Computed values

* orthorhombic LaCu$_{10}$In (Pmmm, no. 47): DFT (r2SCAN) NN Cu–Cu separation 2.44 Å, d$_{NN}$(Cu–In) 2.69 Å, d$_{NN}$(La–Cu) 2.97 Å
* trigonal BaLaIO$_6$ (P312, no. 149): DFT (r2SCAN) d$_{NN}$(I–O) 1.89 Å, d$_{NN}$(La–O) 2.41 Å, d$_{NN}$(Ba–O) 2.74 Å
* hexagonal Hf$_3$Mn$_2$In$_3$ (P$\bar{6}$2m, no. 189): DFT (r2SCAN) d$_{NN}$(Hf–Mn) 2.78 Å, d$_{NN}$(Mn–In) 2.89 Å
* hexagonal Y$_{10}$RuGa$_3$ (P6$_3$/mmc, no. 194): DFT (r2SCAN) d$_{NN}$(Y–Ru) 2.76 Å, d$_{NN}$(Y–Ga) 3.09 Å
* triclinic C$_{10}$H$_{16}$Br$_2$N$_2$O$_2$S (P$\bar{1}$, no. 2): r2SCAN+rVV10 d$_{NN}$(C–H) 1.08 Å, d$_{NN}$(C–O) 1.23 Å, d$_{NN}$(C–N) 1.35 Å, d$_{NN}$(C–S) 1.81 Å, d$_{NN}$(C–Br) 1.97 Å, d$_{NN}$(H–Br) 2.51 Å
* monoclinic Na$_2$NpSnSe$_4$ (P2/m, no. 10): r2SCAN+rVV10 d$_{NN}$(Np–Se) 2.79 Å, d$_{NN}$(Sn–Se) 2.95 Å, d$_{NN}$(Na–Se) 2.98 Å
* orthorhombic Sr$_3$Pd$_2$Zn$_9$ (Immm, no. 71): DFT (r2SCAN) NN Zn–Zn separation 2.56 Å, d$_{NN}$(Pd–Zn) 2.60 Å, d$_{NN}$(Sr–Zn) 3.11 Å
* Y2Zr3Ge4 (P21/c): DFT (r2SCAN) d$_{NN}$(Zr–Ge) 2.73 Å, d$_{NN}$(Y–Ge) 2.91 Å
* CsCdUBr6 (P312): r2SCAN+U d$_{NN}$(Cd–Br) 2.80 Å, d$_{NN}$(U–Br) 2.93 Å, d$_{NN}$(Cs–Br) 3.65 Å
* triclinic Mn$_2$Fe$_5$ (P$\bar{1}$, no. 2): DFT (r2SCAN) NN Fe–Fe separation 2.41 Å, d$_{NN}$(Mn–Fe) 2.52 Å
* LaCoPdSb2 (P4/nmm): DFT (r2SCAN) d$_{NN}$(Co–Sb) 2.49 Å, d$_{NN}$(Pd–Sb) 2.72 Å, d$_{NN}$(La–Sb) 3.39 Å
* Mn4AuGaN2 (P-6m2): DFT (r2SCAN) d$_{NN}$(Mn–N) 2.06 Å, d$_{NN}$(Mn–Ga) 2.72 Å, d$_{NN}$(Mn–Au) 2.80 Å
* MnRh5S (P4/mmm): DFT (r2SCAN) d$_{NN}$(Rh–S) 2.37 Å, d$_{NN}$(Mn–Rh) 2.71 Å, NN Rh–Rh separation 2.71 Å
* orthorhombic Ga2ThBr6 (Pnnm, orthorhombic): r2SCAN+rVV10 d$_{NN}$(Th–Br) 2.85 Å, d$_{NN}$(Ga–Br) 3.05 Å
* cubic Sr$_5$Ca$_{24}$ (I$\bar{4}$3m, no. 217): DFT (r2SCAN) NN Ca–Ca separation 3.66 Å, d$_{NN}$(Sr–Ca) 3.92 Å
* monoclinic Ba$_3$Ge$_2$P$_4$ (C2/c, no. 15): r2SCAN+rVV10 d$_{NN}$(Ge–P) 2.31 Å, d$_{NN}$(Ba–P) 3.20 Å
* Li2PbNiO4 (Imma): r2SCAN+U d$_{NN}$(Ni–O) 2.12 Å, d$_{NN}$(Pb–O) 2.12 Å, d$_{NN}$(Li–O) 2.14 Å
* monoclinic K$_3$Rh(C$_2$O$_4$)$_2$Cl$_2$·4H$_2$O (C2/m, no. 12): DFT (r2SCAN) d$_{NN}$(H–O) 0.97 Å, d$_{NN}$(C–O) 1.22 Å, d$_{NN}$(Rh–O) 2.03 Å, d$_{NN}$(Rh–Cl) 2.35 Å, d$_{NN}$(K–O) 2.73 Å
* tetragonal Rb2PdI2Cl4 (I4/mmm, tetragonal): r2SCAN+rVV10 d$_{NN}$(Pd–Cl) 2.31 Å, NN I–I separation 2.85 Å, d$_{NN}$(Rb–Cl) 3.59 Å
* monoclinic Ag$_5$Si$_2$Te$_7$ (Cc, no. 9): r2SCAN+rVV10 d$_{NN}$(Si–Te) 2.50 Å, d$_{NN}$(Ag–Te) 2.71 Å
* tetragonal Sc$_5$Rh$_4$Pd (P4/mmm, no. 123): DFT (r2SCAN) d$_{NN}$(Sc–Rh) 2.77 Å, d$_{NN}$(Sc–Pd) 2.83 Å
* Ag4HfSe4 (I-42m): r2SCAN+rVV10 d$_{NN}$(Hf–Se) 2.54 Å, d$_{NN}$(Ag–Se) 2.65 Å
* monoclinic Cu$_5$MnF$_{12}$ (C2/m, no. 12): r2SCAN+U d$_{NN}$(Cu–F) 1.89 Å, d$_{NN}$(Mn–F) 2.02 Å
* Ba3SbO6 (P21/c): DFT (r2SCAN) d$_{NN}$(Sb–O) 1.99 Å, d$_{NN}$(Ba–O) 2.57 Å